First-principles data

HSE06 on r2SCAN geometries gives an In atom (neighbours O at 2.02, 2.07, 2.11 and 2.17 Å; nearest metal Zn at 3.25 Å; 4.5 Å from the defect) at an O vacancy (charge +1; the missing O was bonded to 1 Ga and 3 Zn; nearest metals Ga at 1.8 Å, Zn at 2.5 Å, Zn at 2.5 Å, Zn at 2.7 Å and Zn at 3.7 Å) in amorphous InGaZnO4 of low density (5.24 g/cm³) (remark: not checked against measurements; a learned potential made the glass; this method's Ga and In couplings were 30 to 70% too small in two measured radicals; the isotropic part lacks core polarization; this form is never the stable one in HSE06) a Fermi contact term for ¹¹⁵In of 52.9 MHz, a weakest principal hyperfine coupling to the indium-115 nucleus of 51.7 MHz, an intermediate-magnitude principal value of the ¹¹⁵In hyperfine tensor of 52.0 MHz and a principal ¹¹⁵In hyperfine coupling constant of greatest magnitude of 55.1 MHz.